Computed values

elementary step HCHO* + * → HCO* + H* on Ru(10-11) by optB88-vdW//rev-vdW-DF2 (remark: the same calculation in rev-vdW-DF2 missed its lab check) -> forward barrier Ea,fwd, referenced to the adsorbed reactant 0.15 eV, energy of the activated complex relative to the reactant in the gas phase -1.70 eV
elementary step CH3C(O)O* + * → CH2C(O)O* + H* on Ni(111) by rev-vdW-DF2 (remark: this method missed its lab check) -> forward barrier Ea,fwd, referenced to the adsorbed reactant 1.21 eV
surface reaction AlH2I_ads → AlH2_ads + I_ads on CoAl(110), Al/Co termination by RPBE//rev-vdW-DF2 (remark: the saddle is mainly another motion than the bond's breaking) -> forward barrier Ea,fwd, referenced to the adsorbed reactant 0.90 eV, energy of the activated complex relative to the reactant in the gas phase -2.09 eV
the reaction Al(C2H5)2(acac)* → Al(C2H5)2* + acac* on Al-terminated RuAl(100), acac: acetylacetonate by rev-vdW-DF2 (remark: this method missed its lab check; only an estimate, as no saddle converged) -> forward barrier Ea,fwd, referenced to the adsorbed reactant 1.90 eV, energy of the activated complex relative to the reactant in the gas phase -0.82 eV
elementary step CH3NH* + * → CH2NH* + H* on Mo(111) by RPBE//rev-vdW-DF2 -> forward barrier Ea,fwd, referenced to the adsorbed reactant 0.77 eV
reaction IrCp(CO)2* → Ir(cyclo[CCHCHCHCH])(CO)2* + H* on Ir(211) by rev-vdW-DF2 (remark: this method missed its lab check; a pose with a barely broken bond is lower; it probably has a faster way to split) -> forward barrier Ea,fwd, referenced to the adsorbed reactant 0.72 eV
dissociation of adsorbed cyclo[CH2CH2CH2CH2CH] into cyclo[CH2CH2CH2CHCH]* and H* on Al/Ni-terminated NiAl(110) by optB88-vdW//rev-vdW-DF2 (remark: the same calculation in rev-vdW-DF2 missed its lab check) -> forward barrier Ea,fwd, referenced to the adsorbed reactant 0.72 eV
loss of iodine from SiIOCH(CH2N(CH3)2)(CH3)* to form SiOCH(CH2N(CH3)2)(CH3)* and I* on the Si-terminated (111) facet of NiSi2 by optB88-vdW//rev-vdW-DF2 (remark: the same calculation in rev-vdW-DF2 missed its lab check; close to its periodic image, so may depend on the cell's size) -> forward barrier Ea,fwd, referenced to the adsorbed reactant 0.04 eV